When a (112̄0)-oriented surface of lonsdaleite Si (H-passivated thin film, t = 7.7 Å) is calculated with GGA-PBE (remark: doubtful: it includes the strain energy of another functional's geometry), the surface energy γ relative to the bulk crystal and gas-phase H₂ is 0.157 J/m².
When a (110)-oriented surface of zincblende SnC (H-passivated thin film, t = 7.1 Å) is calculated with WC (remark: doubtful: it includes the strain energy of another functional's geometry), the surface energy γ relative to the bulk crystal and gas-phase H₂ is -0.302 J/m².
We ran r²SCAN on a (0001)-oriented surface of hexagonal-diamond Ge [P6₃/mmc, hexagonal] (H-passivated thin film, t = 16.5 Å) and found that its surface energy γ relative to the bulk crystal and gas-phase H₂ is 0.289 J/m².
We ran GGA-PBE on a (101̄0)-oriented surface of rhombohedral SiGe [R3̄m, rhombohedral] (H-passivated thin film, t = 3.4 Å) and found that its surface energy γ relative to the bulk crystal and gas-phase H₂ is 0.326 J/m².
We ran DFT-LDA on a (110)-oriented surface of alpha-Sn (H-passivated thin film, t = 11.8 Å) and found that its surface energy γ relative to the bulk crystal and gas-phase H₂ is 0.454 J/m².
We ran PET-OMat-S (machine-learned potential) on a (100)-oriented surface of tetragonal GeSi₅ [I4̄m2, tetragonal] (H-passivated thin film, t = 3.9 Å) and found that its surface energy γ relative to the bulk crystal and gas-phase H₂ is 0.100 J/m².
When a (112̄0)-oriented surface of rhombohedral SnSiGe₂ [R3m, rhombohedral] (H-passivated thin film, t = 6.3 Å) is calculated with PET-OMat-S (machine-learned potential), the surface energy γ relative to the bulk crystal and gas-phase H₂ is 0.164 J/m².
We ran GGA-PBE on the (110) surface of 3C-SiC [F-43m] (15.5 Å film, hydrogen-capped) and found that its surface energy γ relative to the bulk crystal and gas-phase H₂ is -0.091 J/m².
We ran GGA-PBEsol on a (0001)-oriented surface of 4H-C (H-passivated thin film, t = 12.4 Å) and found that its surface energy γ relative to the bulk crystal and gas-phase H₂ is -0.994 J/m².
We ran r²SCAN on the (100) surface of SnSi2Ge3 [I-4m2] (6.1 Å film, hydrogen-capped) and found that its surface energy γ relative to the bulk crystal and gas-phase H₂ is 0.264 J/m².
We ran MACE-MPA-0 (machine-learned potential) on a (100)-oriented surface of tetragonal Si₃GeSn₂ [I4̄m2, tetragonal] (H-passivated thin film, t = 4.1 Å) and found that its surface energy γ relative to the bulk crystal and gas-phase H₂ is 0.176 J/m².
We ran GGA-PBE on a (100)-oriented surface of monoclinic GeSi₂ [C2/m, monoclinic] (H-passivated thin film, t = 11.8 Å) and found that its surface energy γ relative to the bulk crystal and gas-phase H₂ is 0.243 J/m².
When the (11-20) surface of SnGe3 [R3m] (4.2 Å film, hydrogen-capped) is calculated with PBE+D3 (remark: doubtful: it includes the strain energy of another functional's geometry), the surface energy γ relative to the bulk crystal and gas-phase H₂ is 0.446 J/m².
When a (010)-oriented surface of orthorhombic Ge₅Si [Imm2, orthorhombic] (H-passivated thin film, t = 18.2 Å) is calculated with PET-MAD-S 1.6 (machine-learned potential), the surface energy γ relative to the bulk crystal and gas-phase H₂ is 0.440 J/m².
We ran GGA-PBEsol on the (11-20) surface of SnSi3 [P3m1] (8.1 Å film, hydrogen-capped) (remark: doubtful: it includes the strain energy of another functional's geometry) and found that its surface energy γ relative to the bulk crystal and gas-phase H₂ is 0.136 J/m².